{"formula": "hexagonal Th2Mn12P7", "sg": "P-6", "xc": "r2SCAN", "net magnetization [μ_B/atom]": 0.00}
{"formula": "orthorhombic TiAg3", "sg": "Pmmn", "case": "(001) facet", "xc": "r2SCAN", "surface energy σ [J/m^2]": 1.15}
{"formula": "monoclinic TaTeS", "sg": "P2/m", "xc": "vdW-DF3-opt2", "volume per atom [Å³/atom]": 22.8}
{"formula": "ScAl2", "sg": "Cmmm", "case": "(100) surface", "xc": "r2SCAN", "work function [eV]": 3.78}
{"formula": "trigonal CdZn4Te5", "sg": "P3m1", "case": "(11-21) facet", "xc": "r2SCAN", "surface energy σ [J/m^2]": 0.29}
{"formula": "tetragonal Ni5Pd4", "sg": "I4/mmm", "case": "(211) facet", "xc": "r2SCAN", "surface energy σ [J/m^2]": 1.86}
{"formula": "triclinic BiAs2S4", "sg": "P1", "xc": "r²SCAN+rVV10", "volume per atom [Å³/atom]": 24.6}
{"formula": "monoclinic Cu2RhO5", "sg": "C2/c", "case": "(10-1) facet", "xc": "r2SCAN", "adsorption energy of intact H2 (r²SCAN) [eV]": -0.07}
{"formula": "BaPt2S3", "sg": "P41212", "case": "(103) surface", "xc": "r2SCAN", "work function [eV]": 4.61}
{"formula": "hexagonal HfSn2", "sg": "P6222", "case": "(11-21) facet", "xc": "r2SCAN", "H adsorption energy (r2SCAN) [eV]": -0.48}
{"formula": "orthorhombic Ba2Ta2O7", "sg": "Immm", "xc": "r²SCAN+rVV10", "bulk modulus B0 [GPa]": 127}
{"formula": "rhombohedral Ta3N", "sg": "R-3m", "xc": "r2SCAN", "volume per atom [Å³/atom]": 14.8}